First-principles data

Task: estimate the r2SCAN result for BaNiZn4 [Immm].
Answer: formation energy per atom -0.13 eV/atom

Q: What does r2SCAN give for Y2Mg2Ni15 [R-3m]?
A: The Y-site V_zz is 6.14 ×10²¹ V/m², the EFG asymmetry parameter η at the Y site is 0.00, the Mg-site V_zz is 2.08 ×10²¹ V/m², the EFG asymmetry parameter η at the Mg site is 0.00, the size of the Mg NMR quadrupolar coupling C_Q is 10.0 MHz and the highest-frequency Mg NQR line is 3.00 MHz.

Task: estimate the r2SCAN result for Zn2Ga5Al [Immm].
Answer: elastic stiffness constant C11 84.4 GPa, elastic stiffness constant C12 68.5 GPa, elastic stiffness constant C13 59.4 GPa, elastic stiffness constant C22 69.1 GPa, elastic stiffness constant C23 59.7 GPa and elastic stiffness constant C33 82.0 GPa

Task: estimate the r²SCAN+rVV10 result for C15H12N4O4S [P-1].
Answer: first-neighbor distance r(C–C) 1.37 angstrom and shortest C–S distance 1.73 angstrom

Task: estimate the r2SCAN result for AcNi3Cu2 [P6/mmm].
Answer: electron occupation of the 6d subshell per actinium atom 2.6, occupied Ac 6d band center relative to the Fermi level -3.13 eV, electron occupation of the 5f subshell per actinium atom 0.6, occupied Ac 5f band center relative to the Fermi level -2.42 eV, electron occupation of the 3d subshell per nickel atom 8.9 and occupied Ni 3d band center relative to the Fermi level -1.49 eV

Q: What does r2SCAN give for Cd2UO5 [C2/c]?
A: The average volume per atom is 14.6 Å^3/atom.

Task: estimate the r2SCAN result for InNb6Te3Se5 [P-6].
Answer: CIELAB lightness 72, redness (a*) 1, CIELAB yellow-blue coordinate b* 1 and metric chroma C*_ab 2

Q: What does r²SCAN+U give for Na3FeF6 [P21/c]?
A: The average Bader charge of Na is 0.91 e, the average Bader charge of Fe is 2.13 e and the average Bader charge of F is -0.81 e.

Q: What does r²SCAN+U give for CaFeSbO5 [C2/c]?
A: The Fe-projected spin moment magnitude from a calculation with spin-orbit coupling is 3.77 μ_B.

Task: estimate the r²SCAN shifted to the HSE06 gap result for NaGd(NH2)4 [C2/c].
Answer: photon energy at which the direct absorption coefficient reaches 1 μm⁻¹ 4.47 eV, theoretical blueshift of the absorption onset from the bandgap 0.18 eV, photon energy at which the direct absorption coefficient reaches 10 μm⁻¹ 5.24 eV, direct absorption coefficient at 589 nm 0.00 per μm and ideal PCE at 0.5 μm absorber thickness (direct transitions only) 0.0 %

Q: What does r2SCAN give for Mg8AuSn2 [Immm]?
A: The total DOS at the Fermi energy calculated with SOC is 0.24 per eV per atom.

Q: What does r2SCAN give for Mg4Au3Ge [P4/mmm]?
A: The unscreened free-electron (Drude) plasma energy is 8.32 eV, the lowest unscreened intraband plasma energy over electric-field directions is 7.26 eV, the lowest plasmon energy is 9.77 eV, the −ε_1/ε_2 at 633 nm is 2.6, the total solar absorptance of an opaque surface is 13 % and the VLT (10 nm film) is 27 %.

Task: estimate the r2SCAN result for FePt5As [P4/mmm].
Answer: formation energy per atom -0.30 eV/atom

Q: What does r2SCAN give for Y2IrPtAl4 [Amm2]?
A: The absorptive part of the interband relative permittivity at 0.5 eV is 38, the absorptive part of the interband relative permittivity at 0.75 eV is 30, the absorptive part of the interband relative permittivity at 1 eV is 23, the absorptive part of the interband relative permittivity at 1.25 eV is 19, the absorptive part of the interband relative permittivity at 1.5 eV is 18 and the absorptive part of the interband relative permittivity at 2 eV is 20.

Task: estimate the r2SCAN result for Ti2Ga3 [Fdd2].
Answer: absorptive part of the interband relative permittivity at 0.5 eV 48, absorptive part of the interband relative permittivity at 0.75 eV 34, absorptive part of the interband relative permittivity at 1 eV 29, absorptive part of the interband relative permittivity at 1.25 eV 29, absorptive part of the interband relative permittivity at 1.5 eV 27 and absorptive part of the interband relative permittivity at 2 eV 19

Task: estimate the r2SCAN result for ScPtAg2 [I4/mmm].
Answer: average volume of scandium atoms by Bader partitioning 10.3 Å³, average volume of platinum atoms by Bader partitioning 22.8 Å³ and average volume of silver atoms by Bader partitioning 17.6 Å³

Task: estimate the r2SCAN result for V4InAl [P4/mmm].
Answer: formation energy per atom -0.12 eV/atom

Q: What does r²SCAN+rVV10 give for Cs2Sr3Cl8 [C2/m]?
A: The conduction-band effective mass along b is 0.46 m_e, the electron effective mass m_e* at 21° from c is 0.51 m_e and the electron effective mass at 14° from [101] is 0.54 m_e.

Task: estimate the r²SCAN+rVV10 result for CaMgBi2 [P4/nmm].
Answer: elastic stiffness constant C11 84.8 GPa, elastic stiffness constant C12 31.5 GPa, elastic stiffness constant C13 14.7 GPa, elastic stiffness constant C33 56.0 GPa, elastic stiffness constant C44 18.9 GPa and elastic stiffness constant C66 31.2 GPa

Task: estimate the r2SCAN result for Ho4N2S3 [C2/m].
Answer: electron effective mass m* 1.00 m_e

Q: What does r2SCAN give for Sr2Au6AlSi [R-3m]?
A: The absorptive part of the interband relative permittivity at 0.5 eV is 59, the absorptive part of the interband relative permittivity at 0.75 eV is 43, the absorptive part of the interband relative permittivity at 1 eV is 32, the absorptive part of the interband relative permittivity at 1.25 eV is 27, the absorptive part of the interband relative permittivity at 1.5 eV is 22 and the absorptive part of the interband relative permittivity at 2 eV is 13.

Q: What does r2SCAN give for EuMg2Cu9 [P63/mmc]?
A: The first-neighbor distance r(Cu–Cu) is 2.44 angstrom, the shortest Mg–Cu distance is 2.85 angstrom and the shortest Eu–Cu distance is 2.90 angstrom.

Task: estimate the r2SCAN result for Ag3P11 [Cm].
Answer: bulk/shear modulus ratio 1.63, v_l 5.29 km s⁻¹, shear wave velocity 3.08 km s⁻¹, average sound velocity 3.41 km s⁻¹, T_D 371 K and minimal lattice thermal conductivity (k_min) 0.85 W m⁻¹ K⁻¹

Task: estimate the r2SCAN result for Ce4Rh12Si [Im-3m].
Answer: real part of the dielectric constant at a wavelength of 633 nm 8.0 and dielectric loss factor ε″ at 633 nm wavelength 19